Simulation summary

Compound & Symmetry & Functional & Permittivity at 633 nm (ε1) & Permittivity at 633 nm (ε2) \\
\hline
monoclinic TiTeSe & C2/m & r²SCAN+rVV10 & 2.4 & 7.9 \\